DFT results

formula & symmetry & functional & remark & energy of mixing from SiC and SiGe in the F-43m structure [meV/atom] \\
\hline
Si2GeC & P-4m2 & PW91 & doubtful: the cell and its end members may not have kept one structure & 431.3 \\